thulium bismuth oxide TmBiO3 (space group R3c) / HSE06 (remark: 4f levels left out) / calculated smallest direct band-gap energy Eg,dir: 4.48 eV
Na3MgSbO5 (space group C2/m) / HSE06 / calculated band gap: 4.51 eV
Mn4Co4C (space group I4/mmm), double counting: fixed, kelvin: 600 / PBEsol+DMFT at 600 K with a fixed double counting, paramagnetic / band gap of the paramagnetic state from DMFT: 0.0 eV / largest persistent on-site moment along one axis in the paramagnetic DMFT solution: 3.1 μ_B / maximum instantaneous local moment along a single axis (DMFT): 3.36 μ_B
intermetallic NaGa4 (space group I4/mmm) / r2SCAN, quasi-harmonic to first order / r²SCAN orientation-averaged coefficient of linear thermal expansion at 300 K: 21.1 10⁻⁶/K / r2SCAN Grüneisen parameter γ at 300 K: 1.54 / r2SCAN thermal pressure coefficient at 300 K: 3.13 MPa/K